Hf4MnFe3 (#123) (external pressure of 2 GPa) was studied in DFT-HSE06, where its calculated VBM–CBM gap equals 0.0 eV.